{"formula": "MFM capacitor at 0 V (ferroelectric: tetragonal P4mm BaTiO₃ (001), both electrodes: Rh (001))", "case": "17 cation planes thick, ending in BaO, fcc Rh strained to fit the film, abrupt single-domain model", "xc": "HSE06 band edges on the r2SCAN+rVV10 line-up", "remark": "this method missed its lab check", "electron barrier (interface that the polarization points away from) [eV]": 0.75, "electron barrier (interface that the polarization points toward) [eV]": 1.13, "hole barrier (interface that the polarization points away from) [eV]": 2.59, "hole barrier (interface that the polarization points toward) [eV]": 2.21}
{"formula": "gaseous SnH(NMe2)", "case": "name: (dimethylamido)hydridotin", "xc": "ωB97M-V//ωB97X-D3(BJ)", "remark": "not checked against measurements", "vertical ionization energy [eV]": 8.46, "adiabatic ionization energy [eV]": 7.72, "vertical electron affinity [eV]": 0.40, "adiabatic electron affinity [eV]": 0.60, "anion vertical detachment energy [eV]": 0.78}
{"formula": "cubic Nb", "sg": "Im3̄m, cubic", "case": "unsupported Ø 1.34 nm nanowire with [110] axial orientation, made, 36 atoms/cell", "xc": "RPBE on rescaled r2SCAN geometries", "remark": "functionals differ widely on its moments", "largest atomic magnetic moment [μB]": 0.09, "lowest atomic magnetic moment (negative if opposed to the largest) [μB]": -0.01, "net sum of the atomic magnetic moments (per 36-atom cell) [μB]": 0.79}
{"formula": "a-Al₂O₃ (7.2 OH/nm²)", "case": "Si atom (in C3H9Si; bonded to 3 C, and to O of the surface) of reacted SiMe3Cl (split into C3H9Si (on O) and Cl (with no bond to the surface)), adsorbed at an areal density of 0.90/nm²", "xc": "HSE06 ΔSCF on r2SCAN+rVV10 geometries", "remark": "not checked against measurements; one small patch, and a learned potential made the glass; the surface is metastable, as it has a lower form; other products may be lower", "core-level Si 2p3/2 binding-energy shift (relative to Si bonded to 3 C and Cl in gaseous SiMe3Cl) [eV]": -1.25}